Simulation summary

post-perovskite IrCaO3; B3LYP; μ_spin(Ir) 0.47 Bohr magnetons